First-principles data

AM05 predicts that the (010) Co2PtNi4 surface (space group #44) (8.7 Å film) has a work function of 4.6 eV.
DFT-r2SCAN predicts that the (11-20) HgZn3Se4 surface (space group #156) (6.1 Å film) has an electron affinity of 3.9 eV.
PBEsol+D3 gives Na3Cu3P2Se7S (space group #1) a mean electron mass of 0.22 electron masses.
DFT-HSE06 gives SnZnSSe (space group P3m1) a mean electron mass of 0.55 electron masses.